{"compound": "decomposition of adsorbed SiHBr₃ to adsorbed SiHBr₂ and adsorbed Br on silicon-terminated HfSi(210) (indexed with b < c < a)", "method": "rev-vdW-DF2", "remark": "the barrier may be too low, as DFT didn't follow the whole path; it probably has a faster way to split", "Si–Br distance in the transition state, breaking bond [Å]": 2.93, "imaginary frequency of the transition state (magnitude, rigid slab) [cm-1]": 22, "q_ads(TS), net Bader charge [e]": -1.13, "ZPE correction to the forward barrier [eV]": 0.02}